PBEsol ΔSCF on r²SCAN+rVV10 geometries run on α-cristobalite SiO2(101) surface with 4.9 single silanol groups per nm², O atom (in C2H6InO3; bonded to C, O and In) of the adsorbed product of the step O-InMe2* + O3 → O-InMe(OOOMe)* (earlier: InMe3 binds at O-H and loses Me as CH4), adsorption density 0.61 nm⁻² (remark: its lab check passed, but had no case like this; the product may have lower forms) finished: O 1s core-electron binding energy (CEBE) from the adsorbate-free substrate's vacuum level on a scale anchored to one measured line = 539.54 eV, O 1s chemical shift referenced to the substrate's own O 1s line = 1.60 eV
HSE06 on r²SCAN geometries run on a-In–Ga–Zn–O with cation ratio In:Ga:Zn = 2:3:1, O atom (bonded to 3 In and 1 Zn; 3.89 Å from the defect) at interstitial H (charge +1; as a hydroxyl; nearest metals Ga at 2.6 Å, In at 2.6 Å, Ga at 2.7 Å, In at 2.8 Å and In at 3.0 Å) (remark: such values missed their lab check; a learned potential made the glass) finished: ¹⁷O quadrupole coupling C_Q (eQV_zz/h) = 1.96 MHz